DFT results

compound; space group; case; method; result
Al2 Hf1 Mg1; P4/mmm, no. 123; -; PET-OMat-S (machine-learned potential); lowest optical phonon at the zone centre (negative if imaginary) 186.5 cm⁻¹
Al2 K1 Nb1 O6; R3, no. 146; -; r2SCAN meta-GGA; "lowest optical phonon at the zone centre (negative if imaginary) 183.3 cm⁻¹; mean electronic relative permittivity 3.921; long-wavelength refractive index (mean over directions) 1.980; birefringence (extraordinary less ordinary index) -0.093"
Hf1 Pd2; P6/mmm, no. 191; -; HISS; lowest optical phonon at the zone centre (negative if imaginary) -73.03 cm⁻¹
Ga1 O6 Sc1 Zn3; R3m, no. 160; -; MACE-MPA-0 (machine-learned potential); lowest optical phonon at the zone centre (negative if imaginary) 55.15 cm⁻¹
Au1 La1 Sn1 Zn2; I4mm, no. 107; -; WC; lowest optical phonon at the zone centre (negative if imaginary) 31.33 cm⁻¹
In3 Zr4; P6/mmm, no. 191; -; MACE-MPA-0 (machine-learned potential); lowest optical phonon at the zone centre (negative if imaginary) 77.86 cm⁻¹
Sb2B3P4As; R3m; on the lattice of Al2B3P4As; r2SCAN meta-GGA; lowest optical phonon at the zone centre (negative if imaginary) -74.78 cm⁻¹
Ca1 Sn1 Zn1; P4/nmm, no. 129; -; PET-OMAD-S (machine-learned potential); lowest optical phonon at the zone centre (negative if imaginary) 56.23 cm⁻¹
Hf1 O3 Sr1; Cmcm, no. 63; -; HSE06 hybrid DFT; lowest optical phonon at the zone centre (negative if imaginary) 59.71 cm⁻¹
Ag1 In1 Ta1 Zn1; P4mm, no. 99; on the lattice of ZrAgZnIn; r2SCAN meta-GGA; lowest optical phonon at the zone centre (negative if imaginary) 61.85 cm⁻¹
Ag1 Al1 Sn1; F-43m, no. 216; on the lattice of PtAlSn; r2SCAN meta-GGA; "lowest optical phonon at the zone centre (negative if imaginary) 182.6 cm⁻¹; electron-phonon coupling constant λ 0.577; electrons' mean free path at 300 K 9.128 nm"
Y2Ni2GeSi; P-6m2; on the lattice of La2Ni2GeSi; PET-OMat-S (machine-learned potential); lowest optical phonon at the zone centre (negative if imaginary) 65.67 cm⁻¹
InAgSeTe; R-3m; -; GGA-PBEsol; lowest optical phonon at the zone centre (negative if imaginary) 22.29 cm⁻¹
Ce2 N2 Te1; P-3m1, no. 164; -; PET-OMat-S (machine-learned potential); lowest optical phonon at the zone centre (negative if imaginary) 93.21 cm⁻¹
Al3 P3 S3 Tl2; Pm, no. 6; -; r2SCAN meta-GGA; lowest optical phonon at the zone centre (negative if imaginary) 29.65 cm⁻¹
LiSr2CuBi2; P-6m2; -; GGA-PBEsol; lowest optical phonon at the zone centre (negative if imaginary) 54.04 cm⁻¹